Simulation summary

crystal	symmetry	case	theory	remark	result
Ni2Si	P-62m	In substituting for Si (11-fold site), 1 in 9	BEEF-vdW	doubtful: the average over energy may be far from the value at the Fermi level itself, and can even change the other way	density of states within about 0.4 eV of the Fermi level 0.398 states/eV per atom
Zr4Ag	I4/mmm	neutral C interstitial, 25-atom cell	DFT-r2SCAN	-	density of states within about 0.4 eV of the Fermi level 0.912 states/eV per atom
Ba-Pt-Pd compound Ba₈Pt₃Pd₂	C2/m	neutral Pd antisite on the Pt site (site 2 of 2), 26-atom simulation cell	DFT-PBEsol	-	density of states within about 0.4 eV of the Fermi level 0.528 states/eV per atom
Nb-In compound Nb₂In	I4/mmm	neutral Nb vacancy, 27-atom simulation cell	DFT-r2SCAN	-	density of states within about 0.4 eV of the Fermi level 0.826 states/eV per atom
Ta10Ge5Si	F222	V substituting for Ta (4-fold site), 1 in 20	DFT-HSE06	-	density of states within about 0.4 eV of the Fermi level 0.318 states/eV per atom
praseodymium cobalt germanide PrCoGe	P4/nmm	neutral Pr vacancy, 24-atom simulation cell	DFT-PBEsol	doubtful	density of states within about 0.4 eV of the Fermi level 2.401 states/eV per atom; spin polarisation near the Fermi level 62.40 %; net spin moment of the cell 11.99 μB; largest spin moment on one atom 2.025 μB
famatinite Cu₃SbS₄	I4̄2m	substitutional Au impurity at the Sb site, 1 in every 4 substituted	DFT-HSE06	-	density of states within about 0.4 eV of the Fermi level 0.184 states/eV per atom
Sc-Ni-In compound Sc₂NiIn₈	P4/mmm	neutral interstitial B, 33-atom simulation cell	HISS	-	density of states within about 0.4 eV of the Fermi level 0.308 states/eV per atom